First-principles data

When the gas-phase ion-pair formation e⁻ + BF3(SMe2) → BF3⁻ + Me2S⁺ + e⁻ is calculated with ωB97M-V//ωB97X-D3(BJ) (remark: not checked against measurements), the 0 K thermochemical limit for the reaction is 9.57 eV.

When the gas-phase dissociative electron attachment e⁻ + Ru(allyl)2(CO) → Ru(allyl)(CO) + allyl⁻ is calculated with ωB97M-V//ωB97X-D3(BJ) (remark: not checked against measurements), the 0 K thermochemical limit for the reaction is 2.30 eV.

When the gas-phase dissociative electron attachment e⁻ + RhCp(PF3) → RhCp⁻ + PF3 is calculated with ωB97M-V//ωB97X-D3(BJ) (remark: not checked against measurements; a ground state's spin is unsure), the 0 K thermochemical limit for the reaction is 1.25 eV.

We ran CCSD(T)//ωB97X-D3(BJ) on the gas-phase ion-pair dissociation e⁻ + TaCl(NH2) → Ta(NH2)⁺ + Cl⁻ + e⁻ (remark: not checked against measurements; a ground state's spin is unsure) and found that its 0 K thermochemical limit for the reaction is 8.42 eV.

We ran PBE0-D3(BJ)//ωB97X-D3(BJ) on the gas-phase dissociative ionization e⁻ + Fe(CO)(NO)2 → Fe(NO)2⁺ + CO + 2 e⁻ (remark: not checked against measurements) and found that its 0 K thermochemical limit for the reaction is 9.04 eV.

When the gas-phase dissociative ionization e⁻ + GaMe3(NMe3) → GaMe2(NMe3)⁺ + CH3 + 2 e⁻ is calculated with r²SCAN-D4//ωB97X-D3(BJ) (remark: not checked against measurements), the 0 K thermochemical limit for the reaction is 7.88 eV.

When the gas-phase dissociative electron attachment e⁻ + P(OEt) → P⁻ + OEt is calculated with B2GP-PLYP-D3(BJ)//ωB97X-D3(BJ) (remark: not checked against measurements; a structure keeps a stray imaginary mode), the 0 K thermochemical limit for the reaction is 2.62 eV.

We ran CCSD(T)//ωB97X-D3(BJ) on the ionizing electron–Si(SiH3)Cl2 collision producing SiCl2 + SiH3⁺ + 2e in the gas phase (remark: not checked against measurements) and found that its 0 K thermochemical limit for the reaction is 9.59 eV.